Computed values

Formula  Symmetry  Theory  Result
GaPSe4  #16  r2SCAN+rVV10  average electron effective mass 1.40 m0
LaY3Pd2 intermetallic  #26  r2SCAN  DOS at EF 0.95 per eV per atom